Task: estimate the DFT-LDA result for GaBPSb (Pmm2).
Answer: electronic density of states near the Fermi level (within about 0.2 eV) 0.302 states/eV per atom and ⟨vF⟩ 8.108 10⁵ m/s